TPSS run on fluorite-type H2Ti, Pb_Ti defect, on 1 of 8 sublattice sites finished: density of electronic states g(E) within roughly 0.4 eV on either side of the Fermi level = 0.473 states/eV per atom
revTPSS run on AuAg3In2 [Pm] finished: density of electronic states g(E) within roughly 0.4 eV on either side of the Fermi level = 0.296 states/eV per atom
DFT (PBE) run on La2Au6SnSiAl2 [C2/m] finished: density of electronic states g(E) within roughly 0.4 eV on either side of the Fermi level = 0.387 states/eV per atom
r2SCAN meta-GGA run on Al6CuNi2Pt [No. 156], Cd_Al defect (next to 6 Ni), on 1 of 18 sublattice sites finished: density of electronic states g(E) within roughly 0.4 eV on either side of the Fermi level = 0.240 states/eV per atom
MS2 run on Ge, As_Ge defect, on 1 of 32 sublattice sites finished: density of electronic states g(E) within roughly 0.4 eV on either side of the Fermi level = 0.191 states/eV per atom
r2SCAN+rVV10 run on C2GeSi2Sn [No. 156] finished: density of electronic states g(E) within roughly 0.4 eV on either side of the Fermi level = 0.101 states/eV per atom
r2SCAN meta-GGA run on CGe3Pb2Si2 [No. 42] finished: density of electronic states g(E) within roughly 0.4 eV on either side of the Fermi level = 0.311 states/eV per atom
DFT (PBE) run on niccolite (AsNi) finished: density of electronic states g(E) within roughly 0.4 eV on either side of the Fermi level = 0.567 states/eV per atom